First-principles data

1. (111) rs-MgO/rs-CaO SL, fully relaxed R-3m cell, repeat of 1 + 1 cation layers: DD-PBE0 on r²SCAN+rVV10 geometries (remark: not checked against measurements) calculated energy gap 7.14 eV
2. La-doped wurtzite GaN with La on 8.33% of cation sites, (0001) thin film, -3% epitaxial strain, one Ga44La4N48 SQS supercell, lowest unconstrained path found for ferroelectric switching of 48 f.u.: HSE06 on r²SCAN+rVV10 geometries calculated energy gap (at the transition state) 2.74 eV
3. t-ZrO2:Mg (P42/nmc) with 3.12% Mg on the cation sublattice and 1.56% charge-compensating V_O on the O sublattice, polar-phase (001) in-plane lattice, ε∥ = 0%, this phase in its lowest-energy epitaxial orientation, single quasirandom Zr31MgO63 supercell: DFT (PBEsol) (remark: not checked against measurements) calculated energy gap (counting any defect levels) 4.01 eV
4. Sc-doped polar orthorhombic Hf0.5Zr0.5O2 (Pca2₁) with Sc on 6.25% of cation sites and charge-compensating vacancies on 1.56% of O sites, polar-phase (111) in-plane lattice, ε∥ = +1%, this phase in its lowest-energy epitaxial orientation, single quasirandom Hf15Zr15Sc2O63 supercell: HSE06 on r²SCAN+rVV10 geometries (remark: not checked against measurements) calculated energy gap (counting any defect levels) 5.04 eV
5. antipolar orthorhombic (Pbca) HfO2 with Si on 3.12% of the cation sites and uncompensated vacancies on 3.12% of the O sites, stress-free, one quasi-random Hf31SiO62 cell: r²SCAN+rVV10 (remark: not checked against measurements) calculated energy gap (counting any defect levels) 1.81 eV
6. (Ga, Ta) co-doped monoclinic HfO2 (P21/c) with 12.5% Ga and 12.5% Ta on the cation sites, zero stress, one Hf24Ga4Ta4O64 special quasirandom structure (SQS): DFT (PBEsol) (remark: not checked against measurements) calculated energy gap (counting any defect levels) 3.30 eV
7. Sn-substituted Pca2₁ Hf0.5Zr0.5O2, 18.8% of cation sites, fully relaxed at zero stress, one Hf13Zr13Sn6O64 special quasirandom structure, uniform switching path that exchanges the polar and spacer layers: HSE06 on r²SCAN+rVV10 geometries calculated energy gap (at the transition state) 5.62 eV
8. Sc-doped wurtzite AlN with Sc on 4.17% of cation sites, zero stress, one Al46Sc2N48 special quasirandom structure (SQS): hybrid DFT (HSE06) (remark: this method missed its lab check) calculated energy gap (counting any defect levels) 5.56 eV
9. polar orthorhombic (Pca21) Hf0.5Zr0.5O2 with Er on 6.25% of the cation sites and compensating vacancies on 1.56% of the O sites, (001) film at +2% biaxial strain, one quasi-random Hf15Zr15Er2O63 cell: HSE06 on r²SCAN+rVV10 geometries (remark: not checked against measurements; 4f levels left out) calculated energy gap (counting any defect levels) 4.88 eV
10. layered hexagonal (held flat) Al0.75Sc0.25N with Ge on 18.8% of the cation sites and compensating vacancies on 6.25% of the cation sites, stress-free, one quasi-random Al24Sc12Ge9N48 cell: HSE06 on r²SCAN+rVV10 geometries (remark: this method missed its lab check) calculated energy gap (counting any defect levels) 3.22 eV
11. In-substituted Al0.75Sc0.25N in the layered hexagonal phase, kept flat, with In at 8.33% cation-site occupancy, zero stress, one Al32Sc12In4N48 special quasirandom structure (SQS): HSE06 on r²SCAN+rVV10 geometries (remark: this method missed its lab check) calculated energy gap (counting any defect levels) 3.21 eV
12. aluminum- and yttrium-doped Pca2_1 Hf0.5Zr0.5O2 with the two dopants on 3.12% and 3.12% of the cation sites respectively and 1.56% of the O sites vacant for charge compensation, fully relaxed at zero stress, one Hf15Zr15AlYO63 special quasirandom structure, uniform switching path that exchanges the polar and spacer layers: HSE06 on r²SCAN+rVV10 geometries (remark: another path to the same state is lower) calculated energy gap (at the transition state) 5.46 eV
13. polar orthorhombic (Pca21) HfO2 with Gd on 12.5% of the cation sites and compensating vacancies on 3.12% of the O sites, stress-free, one quasi-random Hf28Gd4O62 cell: DFT (LDA) (remark: not checked against measurements; 4f levels left out) calculated energy gap (counting any defect levels) 3.79 eV
14. zinc blende AlN with Ca on 16.7% of the cation sites and Ta on 8.33% of the cation sites, stress-free, one quasi-random Al36Ca8Ta4N48 cell: DFT (PBEsol) (remark: the same calculation in HSE06 missed its lab check) calculated energy gap (counting any defect levels) 0.72 eV
15. Ca-doped polar orthorhombic Hf0.5Zr0.5O2 (Pca2₁) with Ca on 3.12% of cation sites and charge-compensating vacancies on 1.56% of O sites, (001) layer under equibiaxial strain of +2%, one Zr16Hf15CaO63 special quasi-random cell, domain-wall-free polarization reversal through the tetragonal phase: HSE06 on r²SCAN+rVV10 geometries (remark: the tetragonal structure is no minimum here, so the path may pass by others) calculated energy gap (at the transition state) 5.39 eV
16. TiO2 (rutile), (001) film, 25% of the mismatch with IrO2 accommodated elastically, space group P42/mnm: HSE06 on r²SCAN+rVV10 geometries (remark: not checked against measurements) calculated energy gap 3.41 eV